Simulation summary

[r2SCAN on r2SCAN+rVV10 geometries] isolated slab with 6 metal-atom layers built from bulk P42/nmc HfO2 in the (101) orientation, 3.6 × 3.6 × 5.2 Å cell setting, bare surfaces, 2 Hf replaced by Al in the topmost cation layer and 1 O removed from the slab per 45 Å² cell (remark: not checked against measurements; the doped film is only metastable): E_sol(Al) w.r.t. α-Al₂O₃ and monoclinic HfO2 = 0.410 eV per Al, E_vac offset change vs. undoped film (dopant-side face − far face) = 0.14 eV
[r2SCAN on r2SCAN+rVV10 geometries] a free-standing (-111) film of 6 cation layers cut from monoclinic (P21/c) ZrO2, bare, doped with 2 Al for Zr and 1 O vacancy per 44 Å² cell, dopants in the second cation layer (remark: not checked against measurements): E_sol(Al) w.r.t. α-Al₂O₃ and monoclinic ZrO2 = 1.086 eV per Al, E_vac offset change vs. undoped film (dopant-side face − far face) = -0.21 eV